When CsCuO (space group Cmcm, #63) is calculated with DD-PBE0, the theoretical band gap is 3.19 eV.
When CsK2InCl6 (space group R3, #146) (-2% (0001) biaxial strain) is calculated with B3PW91, the theoretical band gap is 5.46 eV.
We ran HSE on YC2 (space group Fmmm) and found that its theoretical band gap is 0.00 eV. When YC2 (CaC2 type (C11a), body-centred tetragonal, I4/mmm) is measured, the band gap is 0 eV (a metal, no gap).
When SrAgGa (space group Imm2, #44) is calculated with HSE, the theoretical band gap is 0.00 eV.
When sphalerite ZnSe (+2.25% [110] uniaxial strain, lateral dimensions fixed) is calculated with DD-RSH-CAM, the theoretical band gap is 2.81 eV. When unstrained ZnSe (F-43m) is measured, the band gap is 2.6 eV (0 K).
When AgGa2S3I (space group Cm) is calculated with DFT-LDA, the theoretical band gap is 0.81 eV.
When YCuSn (space group P6_3mc, #186) (in the ZrCuSn lattice) is calculated with HSE, the theoretical band gap is 0.00 eV.
We ran HSEsol on BaAgGaGe2 (space group I-4m2, #119) and found that its theoretical band gap is 0.00 eV.